According to DFT (LDA), P substituting for Se (site 1 of 4) in Mo3SSe4Te (Cm) (1 in 12) (remark: doubtful) has a total magnetic moment per cell of 0.317 Bohr magnetons and a highest spin magnetic moment among all atomic sites of 0.057 Bohr magnetons.

According to DFT-PBE, a neutral H interstitial defect in CoMoSi (F-43m, #216) (24-site supercell) has a total magnetic moment per cell of 4.016 Bohr magnetons.

According to DFT-PBEsol, Te substituting for Cl in matlockite-type SrFCl (P4/nmm) (1 in 8) has a total magnetic moment per cell of 1 Bohr magnetons and a highest spin magnetic moment among all atomic sites of 0.324 Bohr magnetons.

At the DFT-PBEsol level, a Se dopant on a F site in H4PF (P6_3mc, #186) (1 in every 6 substituted) shows a total magnetic moment per cell of 1 Bohr magnetons.

According to DFT-PBEsol, a neutral Zn vacancy in spinel ZnIn2O4 (Fd-3m) (28-atom cell) (remark: doubtful) has a total magnetic moment per cell of 2 Bohr magnetons and a highest spin magnetic moment among all atomic sites of 0.312 Bohr magnetons.

According to WC, an As dopant on a Se site in Zn4S3Se (Pmm2, #25) (1 in every 4 substituted) (remark: doubtful: the moment doesn't fit the electron count, so bands are partly filled on this k-mesh) has a total magnetic moment per cell of 0.702 Bohr magnetons and a highest spin magnetic moment among all atomic sites of 0.260 Bohr magnetons.

At the vdW-DF-cx level, neutral Se on the Mo site in MoWSe4 (P-6m2, #187) (24-site supercell) (remark: doubtful: the moment doesn't fit the electron count, so bands are partly filled on this k-mesh) shows a total magnetic moment per cell of 0.625 Bohr magnetons and a highest spin magnetic moment among all atomic sites of 0.227 Bohr magnetons.

At the DFT-PBEsol level, Sb substituting for Ti in TiSiO4 (F-43m) (1 in 4) shows a total magnetic moment per cell of 0.999 Bohr magnetons and a highest spin magnetic moment among all atomic sites of 0.208 Bohr magnetons.

At the r2SCAN+D4 level, a neutral vacancy on the N sublattice in AlN (48-site supercell) shows a total magnetic moment per cell of 1 Bohr magnetons and a highest spin magnetic moment among all atomic sites of 0.049 Bohr magnetons.

According to DFT-PBE, a neutral vacancy on the Al sublattice in a sheet of Al2BN3 (24-site supercell) has a total magnetic moment per cell of 3 Bohr magnetons and a highest spin magnetic moment among all atomic sites of 0.929 Bohr magnetons.

According to DFT-PBEsol, C substituting for N in willemite-II Si3N4 (I-43d) (1 in 16) has a total magnetic moment per cell of 1 Bohr magnetons and a highest spin magnetic moment among all atomic sites of 0.337 Bohr magnetons.

According to DFT-PBEsol, a Nb dopant on a Zr site in ZrO2 (P4_2/nmc, #137) (1 in every 8 substituted) has a total magnetic moment per cell of 1 Bohr magnetons and a highest spin magnetic moment among all atomic sites of 0.718 Bohr magnetons.

According to DFT-PBE, a neutral vacancy on the Sc sublattice (site 1 of 2) in Sc2AsPO8 (I-4m2, #119) (36-site supercell) has a total magnetic moment per cell of 2.999 Bohr magnetons and a highest spin magnetic moment among all atomic sites of 0.350 Bohr magnetons.

At the DFT-PBE level, an As dopant on a S site (4-fold site) in BiCdS2Br (C2/m, #12) (1 in every 12 substituted) (remark: doubtful) shows a total magnetic moment per cell of 0.108 Bohr magnetons and a highest spin magnetic moment among all atomic sites of 0.032 Bohr magnetons.

According to DFT-HSE06, Sb substituting for Zn in ZnGa2Se4 (I-4) (under +3% of biaxial strain in the (001) plane, 1 in 5) (remark: doubtful) has a total magnetic moment per cell of 1 Bohr magnetons.

According to PBE+D3(BJ), a neutral Rb interstitial in RbLuOS (R3m) (28-atom cell) (remark: doubtful) has a total magnetic moment per cell of 0.155 Bohr magnetons and a highest spin magnetic moment among all atomic sites of 0.028 Bohr magnetons.